Simulation summary

| compound | space group | functional | result |
|---|---|---|---|
| BaCmF5 | C2/c | DFT-r2SCAN | mean atoms-in-molecules (AIM) charge on Ba 1.74 e; average Bader charge of Cm 2.33 e; mean atoms-in-molecules (AIM) charge on F -0.81 e |
| Al3 Au1 Nb2 | No. 194 | DFT-r2SCAN | mean atoms-in-molecules (AIM) charge on Nb 0.52 e; mean atoms-in-molecules (AIM) charge on Au -3.19 e |
| In2 Ir1 Y8 | No. 12 | DFT-r2SCAN | mean atoms-in-molecules (AIM) charge on Y 1.06 e; mean atoms-in-molecules (AIM) charge on Ir -3.51 e; mean atoms-in-molecules (AIM) charge on In -2.50 e |
| LaTiO3 | R-3c | r2SCAN+U | mean atoms-in-molecules (AIM) charge on La 2.11 e; mean atoms-in-molecules (AIM) charge on Ti 2.04 e; mean atoms-in-molecules (AIM) charge on O -1.38 e |
| Ir4 Mn1 P3 Y2 | No. 115 | DFT-r2SCAN | mean atoms-in-molecules (AIM) charge on Y 1.80 e; mean atoms-in-molecules (AIM) charge on Mn 0.71 e; mean atoms-in-molecules (AIM) charge on Ir -0.87 e; mean atoms-in-molecules (AIM) charge on P -0.28 e |
| Ba1 Se1 Te1 | No. 44 | r2SCAN+rVV10 | mean atoms-in-molecules (AIM) charge on Ba 1.45 e; mean atoms-in-molecules (AIM) charge on Te -0.43 e; mean atoms-in-molecules (AIM) charge on Se -1.02 e |
| Gd1 P1 S2 Se2 | No. 2 | r2SCAN+rVV10 | mean atoms-in-molecules (AIM) charge on Gd 1.90 e; mean atoms-in-molecules (AIM) charge on P 1.10 e; mean atoms-in-molecules (AIM) charge on Se -0.62 e; mean atoms-in-molecules (AIM) charge on S -0.88 e |
| As1 C1 Hf1 Nb1 | No. 186 | DFT-r2SCAN | mean atoms-in-molecules (AIM) charge on Hf 1.81 e; mean atoms-in-molecules (AIM) charge on Nb 1.50 e; mean atoms-in-molecules (AIM) charge on C -2.04 e; mean atoms-in-molecules (AIM) charge on As -1.27 e |
| PtAu2F8 | P-1 | r2SCAN+rVV10 | mean atoms-in-molecules (AIM) charge on Pt 2.05 e; mean atoms-in-molecules (AIM) charge on Au 1.17 e; mean atoms-in-molecules (AIM) charge on F -0.55 e |
| Cs2LuP2S7 | C2 | r2SCAN+rVV10 | mean atoms-in-molecules (AIM) charge on Cs 0.83 e; mean atoms-in-molecules (AIM) charge on Lu 2.02 e; mean atoms-in-molecules (AIM) charge on P 1.50 e; mean atoms-in-molecules (AIM) charge on S -0.95 e |
| Cu1 Ga1 O4 Rh1 | No. 91 | r2SCAN+U | mean atoms-in-molecules (AIM) charge on Cu 1.16 e; mean atoms-in-molecules (AIM) charge on Ga 1.97 e; mean atoms-in-molecules (AIM) charge on Rh 1.39 e; mean atoms-in-molecules (AIM) charge on O -1.13 e |
| Hf1 K2 Mg1 Se4 | No. 10 | r2SCAN+rVV10 | mean atoms-in-molecules (AIM) charge on K 0.79 e; mean atoms-in-molecules (AIM) charge on Mg 1.69 e; mean atoms-in-molecules (AIM) charge on Hf 2.15 e; mean atoms-in-molecules (AIM) charge on Se -1.35 e |